Computed values

When the reaction Si2H5* + H* → SiH2* + SiH4(g) (elimination from an adsorbed fragment; the group's SiH3 leaves with the other site's H, and its Si atom bonds to that site) at neighbouring atoms of two dimers in one row (Ge-Si2H5 and Ge-H) on H-terminated Ge(001)-(2×1) except at the reaction site (A = 2.56 nm² per surface cell) is calculated with transition-state theory on HSE06-D3(BJ)//r2SCAN+rVV10 (remark: not checked against measurements; a lower path may exist), the lg(k/s⁻¹) at 300 °C is -7.6, the lg(k/s⁻¹) at 400 °C is -4.4 and the lg(k/s⁻¹) at 500 °C is -2.0.